Simulation summary

Compound & Symmetry & Theory & Drude plasma frequency [eV] & Square root of the mean-square Fermi velocity [×10⁵ m/s] & Product of resistivity and mean free path [×10⁻¹⁶ Ω m²] & ωp,min [eV] & ħω_p (max) [eV] & ρ × λ (best axis) [×10⁻¹⁶ Ω m²] \\
\hline
La2Pd3AlSi4 & P-4m2 & r²SCAN & 4.40 & 6.01 & 16.7 & 2.42 & 5.12 & 12.8 \\
VNiRhZn & P4mm, #99 & r²SCAN & 2.77 & 2.28 & 17.0 & 2.54 & 2.87 & 14.9 \\